ZrGe (Cmcm), (010) surface, 5.0 Å film / PBEsol / mean density of states in a window of roughly ±0.2 eV centred on EF: 0.484 states/eV per atom
ZrCu3 (P63/mmc), (0001) surface, 4.2 Å film / HISS (remark: doubtful) / mean density of states in a window of roughly ±0.2 eV centred on EF: 0.648 states/eV per atom
NiSe (nickel selenide) (P6_3/m), (0001) facet, 7.5 Å thick / LDA / mean density of states in a window of roughly ±0.2 eV centred on EF: 0.811 states/eV per atom
Y4Ir2Pd (10-11) surface (R-3m), 12.3 Å thick / LDA / mean density of states in a window of roughly ±0.2 eV centred on EF: 0.705 states/eV per atom